Within r²SCAN, SrAgInSn2 (#119) is found to have an ε″ (interband, 0.5 eV) of 56, an ε″ (interband, 0.75 eV) of 30, an ε″ (interband, 1 eV) of 22, an ε″ (interband, 1.25 eV) of 22, an ε″ (interband, 1.5 eV) of 23 and an ε″ (interband, 2 eV) of 31.
Within r²SCAN, La2Cu2Zn (C2/c) is found to have an ε″ (interband, 0.5 eV) of 93, an ε″ (interband, 0.75 eV) of 65, an ε″ (interband, 1 eV) of 53, an ε″ (interband, 1.25 eV) of 44, an ε″ (interband, 1.5 eV) of 31 and an ε″ (interband, 2 eV) of 17.
Within r²SCAN, ScRhPdCu (#47) is found to have an ε″ (interband, 3 eV) of 18 and an ε″ (interband, 5 eV) of 7.4.
Within r²SCAN, YAl2Sn2 (#63) is found to have an ε″ (interband, 0.5 eV) of 146, an ε″ (interband, 0.75 eV) of 112, an ε″ (interband, 1 eV) of 75, an ε″ (interband, 1.25 eV) of 54, an ε″ (interband, 1.5 eV) of 43 and an ε″ (interband, 2 eV) of 27.
BaPd2P4 (I4/mmm) was studied in r²SCAN, where its ε″ (interband, 0.5 eV) equals 33, its ε″ (interband, 0.75 eV) equals 18, its ε″ (interband, 1 eV) equals 14, its ε″ (interband, 1.25 eV) equals 15, its ε″ (interband, 1.5 eV) equals 12 and its ε″ (interband, 2 eV) equals 11.
Within r²SCAN, Ti2PTe (#160) is found to have an ε″ (interband, 0.5 eV) of 41, an ε″ (interband, 0.75 eV) of 35, an ε″ (interband, 1 eV) of 30, an ε″ (interband, 1.25 eV) of 21, an ε″ (interband, 1.5 eV) of 16 and an ε″ (interband, 2 eV) of 11.
Within r²SCAN, SrIr2Zn5 (Immm) is found to have an ε″ (interband, 0.5 eV) of 65, an ε″ (interband, 0.75 eV) of 29, an ε″ (interband, 1 eV) of 18, an ε″ (interband, 1.25 eV) of 16, an ε″ (interband, 1.5 eV) of 19 and an ε″ (interband, 2 eV) of 17.
Ir6Zn5Si (#71) was studied in r²SCAN, where its ε″ (interband, 0.5 eV) equals 54, its ε″ (interband, 0.75 eV) equals 25, its ε″ (interband, 1 eV) equals 12, its ε″ (interband, 1.25 eV) equals 8.1, its ε″ (interband, 1.5 eV) equals 6.8 and its ε″ (interband, 2 eV) equals 11.
Within r2SCAN+rVV10, La4SbPTe2 (#10) is found to have an ε″ (interband, 0.5 eV) of 13, an ε″ (interband, 0.75 eV) of 7.4, an ε″ (interband, 1 eV) of 3.8, an ε″ (interband, 1.25 eV) of 1.8, an ε″ (interband, 1.5 eV) of 1.1 and an ε″ (interband, 2 eV) of 3.7.
Within r²SCAN, Ta3GaC (Cmcm) is found to have an ε″ (interband, 3 eV) of 16 and an ε″ (interband, 5 eV) of 9.8.
Within r2SCAN+rVV10, Ag4SbSe4 (C2/m) is found to have an ε″ (interband, 0.5 eV) of 11, an ε″ (interband, 0.75 eV) of 11, an ε″ (interband, 1 eV) of 8.0, an ε″ (interband, 1.25 eV) of 6.7, an ε″ (interband, 1.5 eV) of 7.8 and an ε″ (interband, 2 eV) of 9.6.
Within r²SCAN, SrRhO3 (Cmcm) is found to have an ε″ (interband, 0.5 eV) of 6.6, an ε″ (interband, 0.75 eV) of 2.5, an ε″ (interband, 1 eV) of 1.9, an ε″ (interband, 1.25 eV) of 1.4, an ε″ (interband, 1.5 eV) of 1.1 and an ε″ (interband, 2 eV) of 4.5.
Sr3Mg4 (#139) was studied in r²SCAN, where its ε″ (interband, 3 eV) equals 3.2 and its ε″ (interband, 5 eV) equals 1.7.
SnTe2 (#139) was studied in r2SCAN+rVV10, where its ε″ (interband, 0.5 eV) equals 82, its ε″ (interband, 0.75 eV) equals 19, its ε″ (interband, 1 eV) equals 6.9, its ε″ (interband, 1.25 eV) equals 8.4, its ε″ (interband, 1.5 eV) equals 11 and its ε″ (interband, 2 eV) equals 31.
Ca2Ag6Al3 (#167) was studied in r²SCAN, where its ε″ (interband, 3 eV) equals 9.8 and its ε″ (interband, 5 eV) equals 4.6.
TaCoB3 (#63) was studied in r²SCAN, where its ε″ (interband, 0.5 eV) equals 46, its ε″ (interband, 0.75 eV) equals 44, its ε″ (interband, 1 eV) equals 34, its ε″ (interband, 1.25 eV) equals 28, its ε″ (interband, 1.5 eV) equals 37 and its ε″ (interband, 2 eV) equals 28.
Within r²SCAN, CaIn2GaSn (#63) is found to have an ε″ (interband, 0.5 eV) of 143, an ε″ (interband, 0.75 eV) of 110, an ε″ (interband, 1 eV) of 78, an ε″ (interband, 1.25 eV) of 56, an ε″ (interband, 1.5 eV) of 37 and an ε″ (interband, 2 eV) of 22.
Within r²SCAN, ordered In0.1875Ga0.75Al0.0625 (#123) is found to have an ε″ (interband, 0.5 eV) of 265, an ε″ (interband, 0.75 eV) of 142, an ε″ (interband, 1 eV) of 90, an ε″ (interband, 1.25 eV) of 65, an ε″ (interband, 1.5 eV) of 49 and an ε″ (interband, 2 eV) of 22.
Sr2IrAuAl4 (#38) was studied in r²SCAN, where its ε″ (interband, 0.5 eV) equals 60, its ε″ (interband, 0.75 eV) equals 40, its ε″ (interband, 1 eV) equals 25, its ε″ (interband, 1.25 eV) equals 19, its ε″ (interband, 1.5 eV) equals 18 and its ε″ (interband, 2 eV) equals 10.
Within r²SCAN, BaIrSn2Ge (#107) is found to have an ε″ (interband, 3 eV) of 13 and an ε″ (interband, 5 eV) of 8.7.
Within r²SCAN, Pd13S3 (#227) is found to have an ε″ (interband, 0.5 eV) of 94, an ε″ (interband, 0.75 eV) of 57, an ε″ (interband, 1 eV) of 46, an ε″ (interband, 1.25 eV) of 33, an ε″ (interband, 1.5 eV) of 22 and an ε″ (interband, 2 eV) of 18.
ScMgCu4In2 (#123) was studied in r²SCAN, where its ε″ (interband, 0.5 eV) equals 68, its ε″ (interband, 0.75 eV) equals 39, its ε″ (interband, 1 eV) equals 35, its ε″ (interband, 1.25 eV) equals 30, its ε″ (interband, 1.5 eV) equals 32 and its ε″ (interband, 2 eV) equals 23.
Within r²SCAN, Mg5Ag4 (#139) is found to have an ε″ (interband, 3 eV) of 6.4 and an ε″ (interband, 5 eV) of 1.9.
Within r²SCAN, CaZn8 (#139) is found to have an ε″ (interband, 3 eV) of 8.9 and an ε″ (interband, 5 eV) of 2.9.
Within r²SCAN, La3ThPa2N6 (#12) is found to have an ε″ (interband, 3 eV) of 2.8 and an ε″ (interband, 5 eV) of 6.6.
La2ScPd4Si3 (#115) was studied in r²SCAN, where its ε″ (interband, 3 eV) equals 8.3 and its ε″ (interband, 5 eV) equals 8.4.
ZnCo4S8 (#216) was studied in r²SCAN, where its ε″ (interband, 0.5 eV) equals 45, its ε″ (interband, 0.75 eV) equals 11, its ε″ (interband, 1 eV) equals 9.7, its ε″ (interband, 1.25 eV) equals 7.7, its ε″ (interband, 1.5 eV) equals 10 and its ε″ (interband, 2 eV) equals 10.
Ti3Nb3Pt2 (#155) was studied in r²SCAN, where its ε″ (interband, 3 eV) equals 13 and its ε″ (interband, 5 eV) equals 13.
ScInSn (#14) was studied in r²SCAN, where its ε″ (interband, 0.5 eV) equals 59, its ε″ (interband, 0.75 eV) equals 46, its ε″ (interband, 1 eV) equals 42, its ε″ (interband, 1.25 eV) equals 39, its ε″ (interband, 1.5 eV) equals 36 and its ε″ (interband, 2 eV) equals 32.
Within r²SCAN, YRu2Al2B (#123) is found to have an ε″ (interband, 3 eV) of 12 and an ε″ (interband, 5 eV) of 8.8.
Within r²SCAN, Fe3Ni5 (#65) is found to have an ε″ (interband, 3 eV) of 16 and an ε″ (interband, 5 eV) of 5.0.
Ta2BSb (P63/mmc) was studied in r²SCAN, where its ε″ (interband, 0.5 eV) equals 48, its ε″ (interband, 0.75 eV) equals 38, its ε″ (interband, 1 eV) equals 33, its ε″ (interband, 1.25 eV) equals 33, its ε″ (interband, 1.5 eV) equals 31 and its ε″ (interband, 2 eV) equals 18.